Simulation summary

Formula & System & Method & Remark & Thermochemical threshold energy at 0 K [eV] \\
\hline
dissociative electron ionisation of an isolated HfClBr$_{2}$ molecule giving neutral HfBr$_{2}$, Cl⁺ and 2 outgoing electrons & - & ωB97M-V//ωB97X-D3(BJ) & not checked against measurements; spin-contaminated & 18.03 \\
gas-phase dissociative electron attachment e⁻ + SnH2(NCMe) → SnH2⁻ + MeCN & NCMe: acetonitrile & CCSD(T)//ωB97X-D3(BJ) & not checked against measurements & -0.60 \\
gas-phase dissociative electron attachment e⁻ + MoO2Cl2(NMe3) → MoOCl2(NMe3) + O⁻ & - & PBE0-D3(BJ)//ωB97X-D3(BJ) & not checked against measurements; a ground state's spin is unsure & 3.99 \\
gas-phase ion-pair formation e⁻ + GeHMe2 → GeHMe⁺ + CH3⁻ + e⁻ & - & B2GP-PLYP-D3(BJ)//ωB97X-D3(BJ) & not checked against measurements & 10.48 \\
gas-phase dissociative electron attachment e⁻ + Ir(PMe3) → Ir⁻ + PMe3 & - & B2GP-PLYP-D3(BJ)//ωB97X-D3(BJ) & not checked against measurements & 1.52 \\
gas-phase electron–SiFBrI$_{2}$ collision process yielding the SiFBrI⁺ fragment ion, a neutral I atom and 2 free electrons & - & CCSD(T)//ωB97X-D3(BJ) & not checked against measurements & 10.69 \\
the gas-phase dissociative electron attachment e⁻ + B(SiH3)Cl2 → BCl2 + SiH3⁻ & - & PBE0-D3(BJ)//ωB97X-D3(BJ) & not checked against measurements & 2.22 \\
electron ionization of gaseous Rh(C$_{2}$H$_{4}$)(CO) with neutral loss of Rh(CO) to leave C$_{2}$H$_{4}$⁺ and 2 free electrons & - & CCSD(T)//ωB97X-D3(BJ) & not checked against measurements & 11.82 \\
the gas-phase dissociative ionization e⁻ + COBr2 → CBr2⁺ + O + 2 e⁻ & - & B2GP-PLYP-D3(BJ)//ωB97X-D3(BJ) & not checked against measurements & 15.93 \\
gas-phase electron–SbCl$_{2}$I collision process yielding the SbCl$_{2}$⁺ fragment ion, a neutral I atom and 2 free electrons & - & PBE0-D3(BJ)//ωB97X-D3(BJ) & not checked against measurements & 10.53 \\
gas-phase dissociative ionization e⁻ + Ga(acac) → Ga + acac⁺ (rearranged) + 2 e⁻ & acac: acetylacetonato & r2SCAN-D4//ωB97X-D3(BJ) & not checked against measurements & 12.75 \\
gas-phase dissociative ionization e⁻ + Ta(NMe2)5 → Ta(NMe2)4 + NMe2⁺ + 2 e⁻ & - & ωB97M-V//ωB97X-D3(BJ) & not checked against measurements; a ground state's spin is unsure; the ion is taken intact, though it has a lower isomer & 11.65 \\